Computed values

| Compound | Symmetry | Case | Functional | Result |
|---|---|---|---|---|
| Ti6Ge5 | Ibam | - | DFT-r2SCAN | plasma energy 2.0 eV; root mean square Fermi speed 0.16 ×10⁶ m/s; coupling weighted logarithmic mean phonon energy 20 meV; coupling weighted root mean square phonon energy 22 meV; lambda times mean square phonon energy 380 meV²; phonon energy below which half of lambda lies 19 meV |
| tetragonal magnesium gallium aluminum selenide MgGaAlSe4 | I-4 | conduction-band electrons | HSE06 + SOC | Seebeck coefficient at 300 K (doping 1e+18 per cm³) -304 μV/K; Seebeck coefficient at 300 K (doping 1e+19 per cm³) -129 μV/K; Seebeck coefficient at 300 K (doping 1e+20 per cm³) -49 μV/K; Seebeck coefficient at 300 K (doping 1e+21 per cm³) -42 μV/K |